DFT results

1. Hf3SiO8 (space group P2/m): DFT-PBE D_calc 8.223 g/cm^3, nearest-neighbor distance averaged over all atoms 1.965 Å, a-axis length 4.694 Å, lattice parameter b 3.147 Å, c 9.456 Å, conventional unit cell angle β 91.53 degrees